DFT results

r²SCAN+rVV10 run on MoSeTe (P63mc) finished: calculated widest band gap in the vicinity of the Fermi level = 0.756 eV, calculated HOMO-LUMO gap = 0.756 eV